Calculations on La$_{2}$CaSnO$_{6}$ (R-3, #148) with HSEsol yield a computed energy band gap of 5.65 eV.

With SCAN, we obtain for GaAl$_{2}$N$_{2}$P (P3m1, #156) a computed energy band gap of 0.00 eV.